First-principles data

| compound | space group | theory | result |
|---|---|---|---|
| V$_4$SrO$_9$ | P4/n | r²SCAN+U | elastic stiffness C11 195 GPa; elastic stiffness C12 54.5 GPa; elastic stiffness C13 32.4 GPa; elastic stiffness C33 35.9 GPa; elastic stiffness C44 38.4 GPa; elastic stiffness C66 55.3 GPa |
| Au$_2$AgGeTe$_4$ | I$\bar{4}$2m | r²SCAN+rVV10 | elastic stiffness C11 66.0 GPa; elastic stiffness C12 52.1 GPa; elastic stiffness C13 52.9 GPa; elastic stiffness C33 66.8 GPa; elastic stiffness C44 18.7 GPa; elastic stiffness C66 17.8 GPa |
| marcasite-type NaO$_2$ | - | r2SCAN | elastic stiffness C11 61.5 GPa; elastic stiffness C12 38.3 GPa; elastic stiffness C13 23.5 GPa; elastic stiffness C22 80.1 GPa; elastic stiffness C23 19.6 GPa; elastic stiffness C33 40.6 GPa |
| AlGaMn | Amm2 | r2SCAN | elastic stiffness C11 216 GPa; elastic stiffness C12 41.8 GPa; elastic stiffness C13 -9.7 GPa; elastic stiffness C22 294 GPa; elastic stiffness C23 40.6 GPa; elastic stiffness C33 212 GPa |
| MoWNb$_4$ | Cmmm | r2SCAN | elastic stiffness C44 30.4 GPa; elastic stiffness C55 89.0 GPa; elastic stiffness C66 30.0 GPa |
| Ba8PtGa2 | C2/m | r²SCAN+rVV10 | elastic stiffness C44 7.2 GPa; elastic stiffness C55 4.2 GPa; elastic stiffness C66 9.7 GPa; elastic stiffness C15 -0.7 GPa; elastic stiffness C25 -0.1 GPa; elastic stiffness C35 -0.6 GPa |
| Ga$_8$Pd$_2$Rh | C2/m | r2SCAN | elastic stiffness C46 13.9 GPa |
| SnPd$_2$Y$_2$ | Immm | r2SCAN | elastic stiffness C44 14.9 GPa; elastic stiffness C55 32.5 GPa; elastic stiffness C66 49.7 GPa |
| BaSi7N10 | Pc | r2SCAN | elastic stiffness C44 100 GPa; elastic stiffness C55 118 GPa; elastic stiffness C66 118 GPa; elastic stiffness C15 -15.1 GPa; elastic stiffness C25 -17.6 GPa; elastic stiffness C35 -10.0 GPa |
| In$_2$BiCaTe$_4$ | P2/m | r²SCAN+rVV10 | elastic stiffness C44 36.9 GPa; elastic stiffness C55 37.2 GPa; elastic stiffness C66 22.5 GPa; elastic stiffness C15 -14.0 GPa; elastic stiffness C25 15.1 GPa; elastic stiffness C35 1.2 GPa |
| K3GaS3 | P21/c | r²SCAN+rVV10 | elastic stiffness C46 -4.3 GPa |
| C4H14O8P2Zn | C2/c | r²SCAN+rVV10 | elastic stiffness C44 13.7 GPa; elastic stiffness C55 14.8 GPa; elastic stiffness C66 8.6 GPa; elastic stiffness C15 -23.1 GPa; elastic stiffness C25 -5.3 GPa; elastic stiffness C35 -4.1 GPa |
| Bi$_2$GaLa$_7$N$_2$ | I4/mmm | r²SCAN+rVV10 | elastic stiffness C11 121 GPa; elastic stiffness C12 31.6 GPa; elastic stiffness C13 35.0 GPa; elastic stiffness C33 123 GPa; elastic stiffness C44 23.2 GPa; elastic stiffness C66 34.3 GPa |
| Zr$_2$NiTe$_4$ | Cm | r²SCAN+rVV10 | elastic stiffness C11 107 GPa; elastic stiffness C12 20.3 GPa; elastic stiffness C13 33.7 GPa; elastic stiffness C22 110 GPa; elastic stiffness C23 46.2 GPa; elastic stiffness C33 91.0 GPa |
| C4H10N8O6Sr | P-1 | r²SCAN+rVV10 | elastic stiffness C45 -11.1 GPa; elastic stiffness C46 4.1 GPa; elastic stiffness C56 -0.6 GPa |
| MgZnTi2O6 | C2/c | r2SCAN | elastic stiffness C44 60.4 GPa; elastic stiffness C55 48.7 GPa; elastic stiffness C66 42.6 GPa; elastic stiffness C15 21.4 GPa; elastic stiffness C25 20.3 GPa; elastic stiffness C35 2.3 GPa |
| BaGeSe2 | Pmc21 | r²SCAN+rVV10 | elastic stiffness C11 59.8 GPa; elastic stiffness C12 30.6 GPa; elastic stiffness C13 22.3 GPa; elastic stiffness C22 59.8 GPa; elastic stiffness C23 25.8 GPa; elastic stiffness C33 75.5 GPa |
| Y(NO3)3 | P21/c | r²SCAN+rVV10 | elastic stiffness C44 8.3 GPa; elastic stiffness C55 11.1 GPa; elastic stiffness C66 16.1 GPa; elastic stiffness C15 -4.6 GPa; elastic stiffness C25 -3.5 GPa; elastic stiffness C35 -5.7 GPa |
| Na$_3$BS$_3$ | C2/c | r2SCAN | elastic stiffness C46 2.7 GPa |
| C$_3$H$_{14}$AgClN$_6$OS$_3$ | P$\bar{1}$ | r²SCAN+rVV10 | elastic stiffness C45 0.4 GPa; elastic stiffness C46 -1.8 GPa; elastic stiffness C56 -1.0 GPa |
| InHf$_2$C | R3m | r2SCAN | elastic stiffness C11 292 GPa; elastic stiffness C12 69.2 GPa; elastic stiffness C13 61.3 GPa; elastic stiffness C33 264 GPa; elastic stiffness C44 81.5 GPa; elastic stiffness C14 -2.9 GPa |
| Co$_2$VB$_4$ | Immm | r2SCAN | elastic stiffness C44 218 GPa; elastic stiffness C55 231 GPa; elastic stiffness C66 208 GPa |
| Pt$_3$TaLa$_2$Si$_4$ | P$\bar{4}$m2 | r2SCAN | elastic stiffness C11 244 GPa; elastic stiffness C12 93.9 GPa; elastic stiffness C13 108 GPa; elastic stiffness C33 224 GPa; elastic stiffness C44 66.7 GPa; elastic stiffness C66 45.5 GPa |
| In$_2$Pd$_9$Ca | P4/mmm | r2SCAN | elastic stiffness C11 161 GPa; elastic stiffness C12 124 GPa; elastic stiffness C13 128 GPa; elastic stiffness C33 162 GPa; elastic stiffness C44 64.1 GPa; elastic stiffness C66 60.7 GPa |